Within SCAN, Nb6GaGe (Pm-3) is found to have a formation energy of -0.3 eV/atom.